Calculated properties

crystal  symmetry  case  theory  mean distance to the nearest neighbour [Å]  distance between the film's outermost nuclei [Å]  shortest distance between two atoms [Å]
TiWO4  Cmmm, no. 65  (100)-oriented surface, 6.7 Å film  GGA-PBE  1.894  6.414  1.803